Crystal & Symmetry & Case & Theory & Result \\
\hline
vanadium iron bismuth antimonide V2Fe2BiSb & P-4m2 & - & GGA-PBEsol & G_VRH 44.37 GPa; Young's modulus E in the Hill approximation 122.3 GPa; ΔE_mix vs. F-43m VFeSb and F-43m VFeBi 4.584 meV atom⁻¹; Hill-averaged Poisson ratio 0.378; polycrystalline longitudinal elastic wave velocity v_l 4.928 km/s; v_t (polycrystal) 2.182 km/s \\
Nb-Mo-Al compound NbMoAl6 & P4/mmm & silicon dopant on an aluminum site (Si_Al) (next to 8 Al and 4 Mo), 1 in 24 & GGA-PBEsol & electronic density of states near the Fermi level (within about 0.4 eV) 0.359 states/eV per atom \\